baddeleyite-type HfO2, lanthanum–lutetium defect pair (La(Hf)–Lu(Hf)); HSE (remark: the host may rearrange around La_Hf–Lu_Hf(+1); the host may rearrange around La_Hf(+1)); association energy (energy cost of separating the pair) for La(Hf)[+] + Lu(Hf)[0] -> (La(Hf)–Lu(Hf))[+] 1.20 eV